First-principles data

crystal & space group & functional & result \\
\hline
Mo$_{3}$PtGaN & No. 198 & r²SCAN & Ga 4p electron count per atom (filled states) 2.4; occupied Ga 4p band center relative to the Fermi level -4.14 eV; N 2p electron count per atom (filled states) 4.0; occupied N 2p band center relative to the Fermi level -6.40 eV \\
Cs$_{2}$NaLi$_{2}$I$_{5}$ & No. 12 & r2SCAN+rVV10 shifted to the HSE06 gap & n$_{∞}$ 1.81; optical dielectric constant 3.28; RI at 589 nm 1.86; optical anisotropy Δn in the long-wavelength limit 0.007; Δn at 589 nm 0.008; Abbe no. 27 \\
SrLa$_{5}$Al$_{3}$ & No. 193 & r²SCAN & average partial charge on strontium by Bader partitioning 1.12 e; average partial charge on lanthanum by Bader partitioning 0.83 e; average partial charge on aluminum by Bader partitioning -1.76 e \\
C17H15BrN2O3 & P-1 & r2SCAN+rVV10 & C 2p electron count per atom (filled states) 2.7; band center ε_2p − E$_{VBM}$ of occupied C states -4.80 eV; H 1s electron count per atom (filled states) 0.7; band center ε_1s − E$_{VBM}$ of occupied H states -5.45 eV; O 2p electron count per atom (filled states) 4.4; band center ε_2p − E$_{VBM}$ of occupied O states -3.67 eV \\
Hf$_{6}$MoIr$_{5}$ & No. 65 & r²SCAN & Fermi-level DOS projected onto Hf 5d orbitals (per eV per Hf atom) 0.40; Fermi-level DOS projected onto Mo 4d orbitals (per eV per Mo atom) 0.19; Fermi-level DOS projected onto Ir 5d orbitals (per eV per Ir atom) 0.50 \\
BAsO$_{3}$ & No. 14 & r2SCAN + SOC & energy separation of the spin-split valence bands 0.00 meV; valence-band spin-splitting constant 0.00 eV Å; spin-orbit-induced spin splitting in the conduction band 0.00 meV; conduction-band spin-splitting coefficient α 0.00 eV Å \\
K2ZnSn & Cmcm & r²SCAN & E_above_hull 0.0 meV atom⁻¹; atomisation energy per atom 1.86 eV per atom; crystal density 3.07 g/cm^3; formation energy with SOC -0.252 eV per atom \\
ScPt$_{2}$Au & No. 139 & r²SCAN & spectral reflectance R(λ) at 450 nm 48 %; spectral reflectance R(λ) at 550 nm 54 %; spectral reflectance R(λ) at 633 nm 60 %; spectral reflectance R(λ) at 650 nm 59 % \\
Ba$_{2}$IrO$_{4}$ & No. 14 & r2SCAN shifted to the HSE06 gap & calculated absorption edge offset above E$_{g}$ 0.02 eV; direct absorption onset at α = 10 μm⁻¹ 2.89 eV; linear absorption coefficient (direct transitions, 589 nm) 0.00 per μm; ideal solar cell efficiency for a 0.5 μm thick absorber with direct absorption only 14.7 % \\
BaCoIrAs$_{2}$ & No. 119 & r²SCAN & volume dependence of the magnetic moment, ∂ln m/∂ln V 1.43; incompressibility K 76.1 GPa \\
InTeF & No. 11 & r2SCAN+rVV10 & G 6.9 GPa; elastic modulus 19.1 GPa; Poisson's ratio σ 0.37; crystal density 5.81 g/cm^3; incompressibility K 21.1 GPa; universal elastic anisotropy index 13 \\
ScZrAg & No. 63 & r²SCAN & G 28.3 GPa; elastic modulus 76.4 GPa; Poisson's ratio σ 0.35; crystal density 6.41 g/cm^3; incompressibility K 85.3 GPa; universal elastic anisotropy index 0.90 \\